formula; space group; functional; remark; heat of formation [eV atom⁻¹]
Ba2Sc2O5; C2/m; LDA; doubtful: it includes the strain energy of another functional's geometry; -3.42
hexagonal RuRh; P-6m2; HSE06; doubtful: it includes the strain energy of another functional's geometry; 0.06
trigonal Ga4NP3; P3m1; LDA; -; -0.28
Ga3Al2N4Sb; R3m; vdW-DF-cx; doubtful: it includes the strain energy of another functional's geometry; -0.85